DFT results

According to r2SCAN+D3(BJ), neutral antisite titanium on the hafnium sublattice (site 1 of 2) in ordered Hf0.4Zr0.4Ti0.2Se2 [P3m1, no. 156] (45-atom simulation cell) has a calculated widest band gap in the vicinity of the Fermi level of 0.281 eV and a calculated HOMO-LUMO gap of 0.281 eV. At the HSE06 level, a zinc dopant on a silver site in ordered Ba0.5Ca0.5AgAs [P-3m1, no. 164] (x_Zn = 5.56%) shows a calculated widest band gap in the vicinity of the Fermi level of 0.464 eV and a calculated HOMO-LUMO gap of 0.000 eV.